First-principles data

Q: What does PBEsol give for Rb$_2$CaCl$_2$I$_2$ in I4/mmm, #139?
A: The bulk modulus B$_0$ is 17 GPa.

Q: What does EAM (force field) give for Co$_{21}$NiPt$_2$ in Immm, #71?
A: The bulk modulus B$_0$ is 179 GPa.

Task: estimate the MACE-MPA-0 (machine-learned potential) result for MnNiN2 in I-42d.
Answer: bulk modulus B$_0$ 132 GPa

Q: What does PBEsol give for LaRhGa in P4/nmm?
A: The bulk modulus B$_0$ is 72 GPa.

Task: estimate the PET-OMat-S (machine-learned potential) result for Mn$_2$Fe$_2$Co$_3$Ni$_9$ in Pmm2, #25.
Answer: bulk modulus B$_0$ 169 GPa

Task: estimate the PET-OMAD-S (machine-learned potential) result for Hf$_4$GeC$_2$Bi in P$\bar{6}$m2, #187.
Answer: bulk modulus B$_0$ 140 GPa

Q: What does PET-OMat-S (machine-learned potential) give for Co$_2$Ni$_2$Cu$_3$ in R3m, #160?
A: The bulk modulus B$_0$ is 174 GPa.

Q: What does PBEsol give for Sn$_3$SiO$_8$ in Immm, #71?
A: The bulk modulus B$_0$ is 205 GPa.

Task: estimate the HSE06 result for Zr$_3$SiC in Cmcm, #63.
Answer: bulk modulus B$_0$ 162 GPa

Task: estimate the SevenNet-0 (machine-learned potential) result for LiCuAg$_3$Zn$_4$ in Imm2, #44.
Answer: bulk modulus B$_0$ 78 GPa

Task: estimate the PBEsol result for Ba$_2$SrCaS$_4$ in Cmmm, #65.
Answer: bulk modulus B$_0$ 51 GPa

Q: What does PBEsol give for Ag$_2$GeSSe$_2$ in Cmc2$_1$, #36?
A: The bulk modulus B$_0$ is 54 GPa.

Task: estimate the PBEsol result for RbCdInI$_6$ in P312, #149.
Answer: bulk modulus B$_0$ 11 GPa

Q: What does PBEsol give for Ta$_3$AgAu in I4mm, #107 (remark: doubtful: it relaxed to a cell whose proportions differ from the given one's by over 8%)?
A: The bulk modulus B$_0$ is 199 GPa.

Q: What does r2SCAN give for Ca$_2$BiAsO$_6$ in Cmc2$_1$, #36?
A: The bulk modulus B$_0$ is 73 GPa.

Task: estimate the PBEsol result for In$_2$GaPSb$_2$ in I$\bar{4}$m2, #119.
Answer: bulk modulus B$_0$ 52 GPa

Task: estimate the MACE-MPA-0 (machine-learned potential) result for HfZrGe in P$\bar{6}$2m, #189.
Answer: bulk modulus B$_0$ 134 GPa

Task: estimate the EAM (force field) result for Fe$_2$Pt$_5$Ni$_3$ in P4/mmm, #123.
Answer: bulk modulus B$_0$ 212 GPa

Q: What does SevenNet-0 (machine-learned potential) give for ZrNb$_2$Co$_4$Ge$_4$ in Immm, #71?
A: The bulk modulus B$_0$ is 166 GPa.

Q: What does PET-MAD-S 1.6 (machine-learned potential) give for MgCu$_2$I$_4$ in I$\bar{4}$2m, #121?
A: The bulk modulus B$_0$ is 22 GPa.

Q: What does PBEsol+D3 give for NaAgTeI$_6$ in R3, #146?
A: The bulk modulus B$_0$ is 21 GPa.

Q: What does PBEsol give for Hf$_3$CoSi$_3$ in C2/m, #12?
A: The bulk modulus B$_0$ is 174 GPa.

Q: What does PET-OMAD-S (machine-learned potential) give for Ag$_3$I$_2$ClBr$_6$ in C2/m, #12?
A: The bulk modulus B$_0$ is 20 GPa.

Q: What does PBEsol give for Zr2Si2TeS in P4mm?
A: The bulk modulus B$_0$ is 95 GPa.